First-principles data

- cubic BaSrRu2O6 (space group Fm-3m, no. 225), under 7.5 GPa pressure: DFT-PBE cell length a 7.892 Å, mass density 7.068 g/cm^3, mean NN distance 2.136 Å, ⟨d⟩ from the Ru site to its 6 NNs 1.973 Å
- antifluorite disodium oxide: DFT (LDA) (remark: doubtful) direction-averaged hole mass m_h (harmonic mean) 5.016 m₀